DFT results

formula & case & method & result \\
\hline
isolated neutral F–Cd atom pair & most stable electronic state found & scalar-relativistic r2SCAN & energy of the HOMO with the atoms 1.1 Å apart -2.42 eV; energy of the HOMO with the atoms 1.2 Å apart -3.36 eV; energy of the HOMO with the atoms 1.3 Å apart -4.10 eV; energy of the HOMO with the atoms 1.4 Å apart -4.61 eV; energy of the HOMO with the atoms 1.5 Å apart -4.99 eV; energy of the HOMO with the atoms 1.6 Å apart -5.28 eV \\
isolated neutral Na–Cu atom pair & most stable electronic state found & scalar-relativistic r2SCAN & energy of the HOMO with the atoms 1.6 Å apart -4.26 eV; energy of the HOMO with the atoms 1.8 Å apart -4.39 eV; energy of the HOMO with the atoms 2 Å apart -4.27 eV; energy of the HOMO with the atoms 2.2 Å apart -4.00 eV \\
isolated neutral Si–Ru atom pair & most stable electronic state found & scalar-relativistic r2SCAN & energy of the HOMO with the atoms 1.8 Å apart -4.53 eV; energy of the HOMO with the atoms 2 Å apart -4.43 eV \\
isolated neutral Ne–Ag atom pair & most stable electronic state found & scalar-relativistic r2SCAN & energy of the HOMO with the atoms 1.8 Å apart -4.14 eV; energy of the HOMO with the atoms 2 Å apart -4.35 eV; energy of the HOMO with the atoms 2.2 Å apart -4.51 eV; energy of the HOMO with the atoms 2.4 Å apart -4.64 eV; energy of the HOMO with the atoms 2.6 Å apart -4.74 eV; energy of the HOMO with the atoms 2.8 Å apart -4.80 eV \\
isolated neutral Tc–I atom pair & most stable electronic state found & scalar-relativistic r2SCAN & energy of the HOMO with the atoms 0.8 Å apart -4.29 eV; energy of the HOMO with the atoms 0.9 Å apart -3.78 eV; energy of the HOMO with the atoms 1 Å apart -4.31 eV; energy of the HOMO with the atoms 1.1 Å apart -4.19 eV; energy of the HOMO with the atoms 1.2 Å apart -4.72 eV; energy of the HOMO with the atoms 1.3 Å apart -4.33 eV \\
an isolated pair of neutral Be and Pd atoms & lowest electronic state found & scalar-relativistic r2SCAN & energy of the HOMO with the atoms 0.125 Å apart -4.01 eV; energy of the HOMO with the atoms 0.15 Å apart -3.98 eV; energy of the HOMO with the atoms 0.2 Å apart -3.91 eV; energy of the HOMO with the atoms 0.25 Å apart -3.95 eV; energy of the HOMO with the atoms 0.3 Å apart -4.18 eV; energy of the HOMO with the atoms 0.35 Å apart -4.19 eV \\
isolated neutral F–Fe atom pair & most stable electronic state found & scalar-relativistic r2SCAN & energy of the HOMO with the atoms 1.5 Å apart -4.79 eV \\
an isolated pair of neutral Al and Se atoms & lowest electronic state found & scalar-relativistic r2SCAN & energy of the HOMO with the atoms 2 Å apart -6.36 eV \\
isolated neutral Co–Se atom pair & most stable electronic state found & scalar-relativistic r2SCAN & energy of the HOMO with the atoms 0.6 Å apart -4.53 eV; energy of the HOMO with the atoms 0.7 Å apart -5.68 eV; energy of the HOMO with the atoms 0.8 Å apart -6.00 eV; energy of the HOMO with the atoms 0.9 Å apart -5.15 eV; energy of the HOMO with the atoms 1 Å apart -4.79 eV; energy of the HOMO with the atoms 1.1 Å apart -5.24 eV \\
isolated neutral V–Pb atom pair & most stable electronic state found & scalar-relativistic r2SCAN & energy of the HOMO with the atoms 1.3 Å apart -4.67 eV; energy of the HOMO with the atoms 1.4 Å apart -4.54 eV; energy of the HOMO with the atoms 1.5 Å apart -4.35 eV; energy of the HOMO with the atoms 1.6 Å apart -4.04 eV; energy of the HOMO with the atoms 1.8 Å apart -4.51 eV; energy of the HOMO with the atoms 2 Å apart -4.29 eV \\
an isolated pair of neutral Cr and Mo atoms & lowest electronic state found & scalar-relativistic r2SCAN & energy of the HOMO with the atoms 0.6 Å apart -2.64 eV; energy of the HOMO with the atoms 0.7 Å apart -3.77 eV; energy of the HOMO with the atoms 0.8 Å apart -3.95 eV; energy of the HOMO with the atoms 0.9 Å apart -3.86 eV; energy of the HOMO with the atoms 1 Å apart -3.79 eV; energy of the HOMO with the atoms 1.1 Å apart -3.76 eV \\
isolated neutral As–Sr atom pair & most stable electronic state found & scalar-relativistic r2SCAN & energy of the HOMO with the atoms 0.7 Å apart -4.02 eV; energy of the HOMO with the atoms 0.8 Å apart -3.48 eV; energy of the HOMO with the atoms 0.9 Å apart -2.98 eV; energy of the HOMO with the atoms 1 Å apart -2.48 eV; energy of the HOMO with the atoms 1.1 Å apart -2.04 eV; energy of the HOMO with the atoms 1.2 Å apart -2.99 eV \\
an isolated pair of neutral H and Mo atoms & lowest electronic state found & scalar-relativistic r2SCAN & energy of the HOMO with the atoms 1.2 Å apart -4.65 eV; energy of the HOMO with the atoms 1.3 Å apart -4.75 eV; energy of the HOMO with the atoms 1.4 Å apart -4.84 eV \\
isolated neutral H–Sn atom pair & most stable electronic state found & scalar-relativistic r2SCAN & energy of the HOMO with the atoms 0.6 Å apart -5.42 eV; energy of the HOMO with the atoms 0.7 Å apart -5.30 eV; energy of the HOMO with the atoms 0.8 Å apart -5.16 eV; energy of the HOMO with the atoms 0.9 Å apart -4.69 eV; energy of the HOMO with the atoms 1 Å apart -4.56 eV; energy of the HOMO with the atoms 1.1 Å apart -4.47 eV \\
Pt + Pt system (two neutral atoms in free space) & most stable electronic state found & scalar-relativistic r2SCAN & energy of the HOMO with the atoms 1 Å apart -5.58 eV; energy of the HOMO with the atoms 1.1 Å apart -5.75 eV; energy of the HOMO with the atoms 1.2 Å apart -5.45 eV; energy of the HOMO with the atoms 1.3 Å apart -3.89 eV; energy of the HOMO with the atoms 1.4 Å apart -4.40 eV; energy of the HOMO with the atoms 1.5 Å apart -4.66 eV \\
isolated neutral Tl–Pb atom pair & most stable electronic state found & scalar-relativistic r2SCAN & energy of the HOMO with the atoms 0.45 Å apart -2.47 eV; energy of the HOMO with the atoms 0.5 Å apart -1.95 eV; energy of the HOMO with the atoms 0.6 Å apart -3.16 eV; energy of the HOMO with the atoms 0.7 Å apart -2.63 eV; energy of the HOMO with the atoms 0.8 Å apart -1.88 eV; energy of the HOMO with the atoms 0.9 Å apart -1.85 eV \\
isolated neutral Ca–Ge atom pair & most stable electronic state found & scalar-relativistic r2SCAN & energy of the HOMO with the atoms 1.1 Å apart -3.73 eV; energy of the HOMO with the atoms 1.2 Å apart -3.69 eV; energy of the HOMO with the atoms 1.3 Å apart -3.64 eV; energy of the HOMO with the atoms 1.4 Å apart -3.56 eV; energy of the HOMO with the atoms 1.5 Å apart -3.47 eV; energy of the HOMO with the atoms 1.6 Å apart -3.37 eV \\
isolated neutral Se–Cs atom pair & most stable electronic state found & scalar-relativistic r2SCAN & energy of the HOMO with the atoms 0.3 Å apart -3.55 eV; energy of the HOMO with the atoms 0.35 Å apart -2.40 eV; energy of the HOMO with the atoms 0.4 Å apart -3.72 eV; energy of the HOMO with the atoms 0.45 Å apart -3.04 eV; energy of the HOMO with the atoms 0.5 Å apart -3.51 eV; energy of the HOMO with the atoms 0.6 Å apart -4.26 eV \\
isolated neutral Ag–Cs atom pair & most stable electronic state found & scalar-relativistic r2SCAN & energy of the HOMO with the atoms 0.35 Å apart -5.70 eV; energy of the HOMO with the atoms 0.4 Å apart -5.46 eV; energy of the HOMO with the atoms 0.45 Å apart -4.58 eV; energy of the HOMO with the atoms 0.5 Å apart -4.29 eV; energy of the HOMO with the atoms 0.6 Å apart -4.39 eV; energy of the HOMO with the atoms 0.7 Å apart -3.76 eV \\
O + O system (two neutral atoms in free space) & most stable electronic state found & scalar-relativistic r2SCAN & energy of the HOMO with the atoms 0.8 Å apart -1.99 eV; energy of the HOMO with the atoms 0.9 Å apart -3.59 eV; energy of the HOMO with the atoms 1 Å apart -5.10 eV; energy of the HOMO with the atoms 1.1 Å apart -6.37 eV \\
an isolated pair of neutral K and Kr atoms & lowest electronic state found & scalar-relativistic r2SCAN & energy of the HOMO with the atoms 0.25 Å apart -3.36 eV; energy of the HOMO with the atoms 0.3 Å apart -3.09 eV; energy of the HOMO with the atoms 0.35 Å apart -2.89 eV; energy of the HOMO with the atoms 0.4 Å apart -2.88 eV; energy of the HOMO with the atoms 0.45 Å apart -4.97 eV; energy of the HOMO with the atoms 0.5 Å apart -4.43 eV \\
isolated neutral Mg–S atom pair & most stable electronic state found & scalar-relativistic r2SCAN & energy of the HOMO with the atoms 1.5 Å apart -6.04 eV; energy of the HOMO with the atoms 1.6 Å apart -5.98 eV; energy of the HOMO with the atoms 1.8 Å apart -5.47 eV; energy of the HOMO with the atoms 2 Å apart -5.16 eV \\
isolated neutral Zn–Au atom pair & most stable electronic state found & scalar-relativistic r2SCAN & energy of the HOMO with the atoms 0.8 Å apart -4.18 eV; energy of the HOMO with the atoms 0.9 Å apart -4.56 eV; energy of the HOMO with the atoms 1 Å apart -4.54 eV; energy of the HOMO with the atoms 1.1 Å apart -4.07 eV; energy of the HOMO with the atoms 1.2 Å apart -3.93 eV; energy of the HOMO with the atoms 1.3 Å apart -4.16 eV \\
Ir + Ir system (two neutral atoms in free space) & most stable electronic state found & scalar-relativistic r2SCAN & energy of the HOMO with the atoms 0.45 Å apart -4.60 eV; energy of the HOMO with the atoms 0.5 Å apart -3.43 eV; energy of the HOMO with the atoms 0.6 Å apart -4.04 eV; energy of the HOMO with the atoms 0.7 Å apart -4.68 eV; energy of the HOMO with the atoms 0.8 Å apart -5.29 eV; energy of the HOMO with the atoms 0.9 Å apart -5.30 eV \\
isolated neutral Be–Ag atom pair & most stable electronic state found & scalar-relativistic r2SCAN & energy of the HOMO with the atoms 1.5 Å apart -4.17 eV; energy of the HOMO with the atoms 1.6 Å apart -4.21 eV; energy of the HOMO with the atoms 1.8 Å apart -4.29 eV; energy of the HOMO with the atoms 2 Å apart -4.35 eV \\
isolated neutral Nb–Pd atom pair & most stable electronic state found & scalar-relativistic r2SCAN & energy of the HOMO with the atoms 2.2 Å apart -3.96 eV \\
Sb + Sb system (two neutral atoms in free space) & most stable electronic state found & scalar-relativistic r2SCAN & energy of the HOMO with the atoms 1.4 Å apart -4.43 eV; energy of the HOMO with the atoms 1.5 Å apart -4.73 eV; energy of the HOMO with the atoms 1.6 Å apart -5.02 eV; energy of the HOMO with the atoms 1.8 Å apart -5.54 eV; energy of the HOMO with the atoms 2 Å apart -5.95 eV; energy of the HOMO with the atoms 2.2 Å apart -6.22 eV \\
an isolated pair of neutral Mn and Au atoms & lowest electronic state found & scalar-relativistic r2SCAN & energy of the HOMO with the atoms 0.3 Å apart -6.21 eV; energy of the HOMO with the atoms 0.35 Å apart -5.86 eV; energy of the HOMO with the atoms 0.4 Å apart -4.32 eV; energy of the HOMO with the atoms 0.45 Å apart -4.41 eV; energy of the HOMO with the atoms 0.5 Å apart -4.38 eV; energy of the HOMO with the atoms 0.6 Å apart -5.27 eV \\
isolated neutral Zn–Sn atom pair & most stable electronic state found & scalar-relativistic r2SCAN & energy of the HOMO with the atoms 1.3 Å apart -5.53 eV; energy of the HOMO with the atoms 1.4 Å apart -5.66 eV; energy of the HOMO with the atoms 1.5 Å apart -5.68 eV; energy of the HOMO with the atoms 1.6 Å apart -5.49 eV; energy of the HOMO with the atoms 1.8 Å apart -5.18 eV; energy of the HOMO with the atoms 2 Å apart -4.94 eV \\
isolated neutral Na–P atom pair & most stable electronic state found & scalar-relativistic r2SCAN & energy of the HOMO with the atoms 2.4 Å apart -3.84 eV \\
isolated neutral P–Sn atom pair & most stable electronic state found & scalar-relativistic r2SCAN & energy of the HOMO with the atoms 0.6 Å apart -2.63 eV; energy of the HOMO with the atoms 0.7 Å apart -3.23 eV; energy of the HOMO with the atoms 0.8 Å apart -3.20 eV; energy of the HOMO with the atoms 0.9 Å apart -3.49 eV; energy of the HOMO with the atoms 1 Å apart -3.74 eV; energy of the HOMO with the atoms 1.1 Å apart -3.95 eV \\
isolated neutral Na–Au atom pair & most stable electronic state found & scalar-relativistic r2SCAN & energy of the HOMO with the atoms 2 Å apart -5.05 eV; energy of the HOMO with the atoms 2.2 Å apart -4.93 eV \\